Simulation summary

Bi substituting for Ca in SrCaNb2O6 (I-42m) (1 in 4) was studied in HSEsol, where its density of states within about 0.4 eV of the Fermi level equals 0.236 states/eV per atom.
Within r2SCAN+SOC, a S-on-Te substitution in Pd₃Te₄ (Fd3̄m) (S doping level: 3.12%) is found to have a density of states within about 0.4 eV of the Fermi level of 0.526 states/eV per atom.
A neutral Ge vacancy in Sc3Ir3Ge2Si (P31m) (27-atom cell) was studied in rMS-RPBEl, where its density of states within about 0.4 eV of the Fermi level equals 0.458 states/eV per atom.
Within HSEsol, a Cu-on-Fe substitution in Fe₂Nb (Fd3̄m) (site fraction 1/16) is found to have a density of states within about 0.4 eV of the Fermi level of 0.715 states/eV per atom, a spin polarisation near the Fermi level of 31.86 % and a largest spin moment on one atom of 2.863 μB.
Within r2SCAN, Ta₂₅Ca₂C₂₇ (R3̄m) (two widely spaced dopants) is found to have a density of states within about 0.4 eV of the Fermi level of 0.280 states/eV per atom.
A Nb-on-W substitution in WFeCa₂O₆ (R3) (site fraction 1/4) was studied in r2SCAN, where its density of states within about 0.4 eV of the Fermi level equals 0.147 states/eV per atom, its spin polarisation near the Fermi level equals -99.91 %, its net spin moment of the cell equals 17 μB and its largest spin moment on one atom equals 3.775 μB.
Within LAK, B20 NiSi is found to have a density of states within about 0.4 eV of the Fermi level of 0.337 states/eV per atom.
Ga₂Cu₂NiPdZr₂ (P4̄m2) was studied in BEEF-vdW, where its density of states within about 0.4 eV of the Fermi level equals 0.420 states/eV per atom.